According to DD-PBE0 on HSE06 geometries, the F<sub>i</sub>–H<sub>i</sub> center in quartz (silicon dioxide) (P3<sub>2</sub>21) (charge -1, spin 1/2, about C1 symmetry, nucleus: O with 2 Si at 1.60 to 1.62 Å, 2.57 Å from the atom with the most spin, the higher in isotropic coupling's size of 2 such) (remark: this charge is never the stable one) has a ¹⁷O isotropic hyperfine coupling constant of -6.45 MHz, a uniaxial hyperfine constant b of the oxygen-17 nucleus (A∥ = a + 2b) of -2.48 MHz, a ¹⁷O quadrupolar coupling constant C<sub>Q</sub> of -5.34 MHz and a net unpaired spin inside the atomic Voronoi polyhedron of 0.012 electrons.

At the hybrid DFT (HSE06) level, the point defect S<sub>O</sub> in monoclinic hafnium dioxide (charge +1, spin 1/2, on the O site with 3 Hf at a mean 2.08 Å, about C1 symmetry, nucleus: O with 3 Hf at 2.07 to 2.14 Å, 2.58 Å from the atom with the most spin) (remark: this charge is never the stable one) shows a ¹⁷O isotropic hyperfine coupling constant of -5.72 MHz, a uniaxial hyperfine constant b of the oxygen-17 nucleus (A∥ = a + 2b) of -4.39 MHz, a ¹⁷O quadrupolar coupling constant C<sub>Q</sub> of -1.37 MHz, a quadrupole asymmetry parameter of 0.85, a net unpaired spin inside the atomic Voronoi polyhedron of 0.025 electrons and a local s-channel spin population (PAW-sphere projection) of 0.001 electrons.